r²SCAN predicts that SrCaPt (space group Pnma, no. 62) has a Bader charge on Pt of -2.47 e. r²SCAN predicts that ZrPtSn (space group F-43m, no. 216) has a Bader charge on Pt of -1.92 e.